Computed values

HSE06 on r²SCAN geometries predicts that an In atom (bonded to 4 O; 1.81 Å from the defect) at an O vacancy (charge +2; the missing O was bonded to 1 In, 1 Ga and 1 Zn; nearest metals In at 1.8 Å, Zn at 2.1 Å, Ga at 2.5 Å, Zn at 2.8 Å and Zn at 3.1 Å) in a-InGaZnO4 (low density, 5.24 g/cc) (remark: such values missed their lab check, which had only other elements; a learned potential made the glass; includes a lasting rearrangement of the glass) has an indium-115 quadrupolar coupling C_Q of -157 MHz.